r2SCAN+rVV10 run on Mo2STe3 [Pm] finished: average first-shell bond length around the Mo site = 2.390 Å